Simulation summary

HSE06 on r2SCAN geometries predicts that a Zn atom (bonded to 4 O at 1.92 to 2.05 Å) (the higher in coupling of 2 such) in amorphous In-Ga-Zn oxide (In:Ga:Zn = 1:1:4) (defect-free, quenched sample 5) (remark: such values missed their lab check; a learned potential made the glass) has a ⁶⁷Zn quadrupole coupling constant (C_Q) of 13.9 MHz.
RPBE on rescaled r2SCAN geometries predicts that an extra Ar atom in amorphous Ta2N (mean over cells, most stable site half filled in equilibrium with ideal Ar gas) (remark: not checked against measurements; the glass itself settled at a site, which makes this unsure; a most stable site has a host atom moved to another place, and a lower one may have been missed; a site's energy may be too low, if the glass itself settled; a learned potential made the glass) has a lg(p_gas/bar) at 25 °C of 70.3, a lg(p_gas/bar) at 100 °C of 57.5 and a lg(p_gas/bar) at 400 °C of 34.7.
DFT-HSE06 predicts that the N_B–N_B center in hexagonal boron nitride (at the measured lattice, charge -1, spin 1/2, about C1 symmetry, nucleus: B with 3 N at 1.43 to 1.45 Å, 2.43 Å from the atom with the most spin) (remark: a lower, rearranged state exists) has a ¹¹B nuclear quadrupole coupling eQV_zz/h of 3.57 MHz, an electric field gradient asymmetry parameter of 0.05, a spin density integrated over the atom's Voronoi cell of 0.012 electrons, a s-orbital spin population in the atom's PAW sphere of 0.003 electrons and a p-orbital spin population in the atom's PAW sphere of 0.008 electrons.
HSE06 on r2SCAN geometries gives an In atom (bonded to 5 O at 2.09 to 2.18 Å) in amorphous In-Zn oxide (In:Zn = 2:1) (defect-free, quenched sample 5) (remark: such values missed their lab check, which had only other elements; a learned potential made the glass) an indium-115 quadrupolar coupling C_Q of 164 MHz.